First-principles data

crystal & space group & case & theory & result \\
\hline
SrW5Ge3 & P-1 & - & r²SCAN & formation enthalpy -0.10 eV/atom \\
Cu₂FeAlO₄ (copper iron aluminum oxide) & R3̄m & - & r2SCANh & computed bandgap 1.29 eV \\
BiAuO₂ (bismuth gold oxide) & P2₁/m & (001)-oriented surface & r²SCAN & surface energy σ 0.22 J m-2 \\
SrCr₂ReO₆ (strontium chromium rhenium oxide) & R3̄ & - & r2SCAN+U & bulk modulus B 106 GPa \\
LiZn3TaN4 & C2/m & - & r²SCAN & calculated density 7.00 g cm⁻³; cohesive energy 4.19 eV/atom \\
Mn₂MoO₆ (manganese molybdenum oxide) & Cm & - & r2SCAN+U & bulk modulus B 77 GPa \\
Tb2MgS4 & Fd-3m & - & r²SCAN & rigidity modulus 26 GPa; Young's modulus 70 GPa \\
CuCdO₂ (copper cadmium oxide) & P2/c & - & r2SCAN+U & calculated density 7.40 g cm⁻³; energy relative to competing phases 29 meV/atom \\
Pd₃SnO₅ (palladium tin oxide) & P1 & - & r2SCAN+rVV10 & formation enthalpy -0.76 eV/atom \\
Zn₂ScNbN₄ (zinc scandium niobium nitride) & Pm & - & r²SCAN & volume per atom 11.6 Å3/atom \\
CeV₃O₉ (cerium vanadium oxide) & P2₁/m & - & r²SCAN & formation enthalpy -2.77 eV/atom \\
ScNbN₂ (scandium niobium nitride) & P6₃/mmc & - & r²SCAN & rigidity modulus 203 GPa; Young's modulus 491 GPa \\
Pt3P7 & Pca21 & - & r2SCAN+rVV10 & net magnetization 0.00 μ_B/atom \\
KNa₂Sc₂TiSe₆ & C2/m & - & r²SCAN & calculated density 4.10 g cm⁻³; energy relative to competing phases 14 meV/atom; cohesive energy 4.27 eV/atom \\
Ra₂ThO₄ (radium thorium oxide) & Pbca & - & HSE & computed lowest direct bandgap 4.06 eV; calculated density 8.51 g cm⁻³; energy relative to competing phases -5 meV/atom \\
CsLiMn₂P₂ (cesium lithium manganese phosphide) & P4/nmm & - & HSE & computed lowest direct bandgap 1.48 eV \\